Simulation summary

diamond cubic Si (Fd-3m), interstitial Ir, lowest-energy configuration for each charge state by HSE (remark: the spin is unsure) -> defect level E(+1/0) − E_v, hydrostatic strain with ΔV/V₀ = -1.5% 0.288 eV, defect level E(+1/0) − E_v, hydrostatic strain with ΔV/V₀ = +1.5% 0.323 eV, (+1/0) transition level above the valence band maximum under -2% biaxial (001) in-plane strain, for the lowest-energy orientation 0.239 eV, (+1/0) transition level above the valence band maximum under +2% biaxial (001) in-plane strain, for the lowest-energy orientation 0.196 eV, Fermi level above E_V at which the stable charge state changes between +1 and 0, for the lowest-energy defect orientation at -1% strain under uniaxial stress along [110] 0.260 eV, Fermi level above E_V at which the stable charge state changes between +1 and 0, for the lowest-energy defect orientation at +1% strain under uniaxial stress along [110] 0.295 eV
m-HfO2, N atom occupying an O lattice site neighboring a F atom occupying an O lattice site, lowest-energy configuration for each charge state by HSE (remark: the pair may not be bound; the supercell may bias an open shell's anisotropy; its two charges lie on unlike sites or axes; not checked against measurements) -> defect level E(+3/0) − E_v, hydrostatic strain with ΔV/V₀ = -1.5% 1.486 eV, defect level E(+3/0) − E_v, hydrostatic strain with ΔV/V₀ = +1.5% 1.522 eV, CTL (+3/0) referenced to the valence band edge, -2% in-plane biaxial strain on (001) 1.553 eV, CTL (+3/0) referenced to the valence band edge, +2% in-plane biaxial strain on (001) 1.518 eV, (+3/0) charge transition level above the VBM at -1% strain under uniaxial stress along [100] 1.521 eV, (+3/0) charge transition level above the VBM at +1% strain under uniaxial stress along [100] 1.476 eV
4H-SiC, interstitial Pt, lowest-energy configuration for each charge state by HSE (remark: not checked against measurements) -> defect level E(+2/+1) − E_v, hydrostatic strain with ΔV/V₀ = -1.5% 0.719 eV, defect level E(+2/+1) − E_v, hydrostatic strain with ΔV/V₀ = +1.5% 0.709 eV, CTL (+2/+1) referenced to the valence band edge, -2% in-plane biaxial strain on (001) 0.799 eV, CTL (+2/+1) referenced to the valence band edge, +2% in-plane biaxial strain on (001) 0.484 eV, Fermi level above E_V at which the stable charge state changes between +2 and +1, for the lowest-energy defect orientation at -1% strain under uniaxial stress along [100] 0.637 eV, Fermi level above E_V at which the stable charge state changes between +2 and +1, for the lowest-energy defect orientation at +1% strain under uniaxial stress along [100] 0.634 eV